Computed values

| Formula | Case | Theory | Average Ru–O bond distance for coordinated carboxy groups [angstrom] | Mean Ru=O distance [angstrom] | Mean Ru–OH bond distance [angstrom] | Mean Ru–O(H2O) bond length [angstrom] | Number of H-bonds donated to outer-shell waters | Number of HOH···solute hydrogen bonds from the outer waters |
|---|---|---|---|---|---|---|---|---|
| [RuO2(C2H3O2)(OH)(H2O)] (solvent: water) | trigonal bipyramidal, triplet, ligand bound by 1 carboxyl O; ligand, in any protonation state: acetate | B3LYP-D4/C-PCM with 12 explicit outer waters | 2.025 | 1.713 | 1.858 | 2.068 | 3 | 3 |